DFT results

* La4Sn2Pb (I-42d): MACE-MPA-0 (machine-learned potential) transverse speed of sound in a polycrystal 1.821 km/s, elastic Debye temperature 185.7 K
* RuNiCu3 (I4mm): MACE-MPA-0 (machine-learned potential) lowest optical phonon at the zone centre (negative if imaginary) 94.95 cm⁻¹
* LaPt5 (P6/mmm): RPBE (remark: doubtful: it includes the strain energy of another functional's geometry) energy of formation -0.75 eV/atom
* ordered Hf0.5Ti0.5O2 (C2/m), (001) surface plane, d_slab = 13.1 Å: DFT (r2SCAN) mean distance to the nearest neighbour 1.898 Å, distance between the film's outermost nuclei 11.27 Å, shortest distance between two atoms 1.791 Å
* PtPdCo2 (Pmmm), (110) surface plane, d_slab = 4.4 Å: WC work function 5.22 eV
* HfZrTiN3 (Imm2), neutral N vacancy (V(N)) (site 1 of 3), 30-atom supercell, referenced to the pure elements: SevenNet-0 (machine-learned potential) defect formation energy 2.94 eV
* HInO2 (Pmn2_1), (110) surface plane, d_slab = 13.6 Å: DFT (r2SCAN) ionization energy 6.76 eV
* 1T-SnSe2 (P-3m1), sheet, 3 layers: DFT (PBE) ionization energy 5.70 eV
* Ga4AlSb2As3 (Cm): optB88-vdW energy of formation -0.29 eV/atom
* ordered GeTe0.75S0.25Se, 2D sheet: DFT (PBEsol) (remark: doubtful) work function 5.29 eV
* GaAlN2 (P3m1), (11-20) surface, 7.9 Å film: DFT (LDA) calculated band gap 2.02 eV
* Ga5PAs2Sb2 (Imm2), Pb substituting for Ga (next to 1 As and 3 Sb), 20% Pb: revTPSS calculated gap between filled and empty levels 0.000 eV
* Li2TaSbO6 (R3), Mo incorporated on the Ta sublattice (Mo(Ta)), 1/4 substitution: DFT (PBEsol) net spin moment of the cell 0.998 μB, largest spin moment on one atom 0.639 μB
* ScZrRu3Ni3 (P-4m2), Fe incorporated on the Ru sublattice (Fe(Ru)) (next to 4 Ni, 4 Ru and 4 Zr), 16.7% Fe-doped: DFT (PBEsol) lattice constant a 3.824 Å, lattice constant c 7.390 Å, mean distance from the doped site to its 12 nearest neighbours 2.671 Å, change in volume per atom -1.109 %
* HfSiO4 (Cmmm), neutral H interstitial (H(i)), calculated in a cell of 24 atoms: DFT (PBEsol) largest shift of a host atom 0.340 Å
* La3Te2S (I4/mmm): PET-OMAD-S (machine-learned potential) (remark: doubtful: the cell and its end members may not have kept one structure) energy of mixing from LaTe and LaS in the Fm-3m structure 40.02 meV/atom
* 2H-PbI2 (P-3m1), biaxially strained by -0.75% in the (0001) plane: PBE+D3(BJ) calculated widest gap near the Fermi level 2.195 eV, calculated gap between filled and empty levels 2.195 eV; vs measured: unstrained PbI2 (P-3m1): band gap = 2.32 eV (298 K, direct)
* InGaNSb (P3m1), (11-20) surface plane, d_slab = 7.7 Å: RPBE+D3 (remark: doubtful: it includes the strain energy of another functional's geometry) surface energy 0.24 J/m2
* TiSi2O6 (C2): DFT (PBE) calculated band gap 4.12 eV
* Ga2AlAs3 (P3m1), (11-20) surface, 6.0 Å film: DFT (PBEsol) electron affinity 4.96 eV
* InAl2NP2 (P3m1), (11-20) surface plane, d_slab = 3.7 Å: DFT (PBE) ionization energy 5.74 eV
* InGa2As2Sb (P3m1): DFT (PBEsol) lattice constant a 4.218 Å, lattice constant c 10.34 Å, density 5.478 g/cm³, mean distance to the nearest neighbour 2.537 Å, shortest distance between two atoms 2.457 Å
* Hf2Ti4C3N3 (C2), S incorporated on the N sublattice (S(N)) (site 2 of 3), 1/9 substitution: DFT (r2SCAN) lattice constant a 5.438 Å, lattice constant b 9.390 Å, lattice constant c 5.444 Å, mean distance from the doped site to its 6 nearest neighbours 2.393 Å, change in volume per atom 2.958 %
* Mg4SnGeSi2N8 (P1), neutral Mg vacancy (site 2 of 4), 32-atom cell: optB88-vdW net spin moment of the cell 2 μB, largest spin moment on one atom 0.314 μB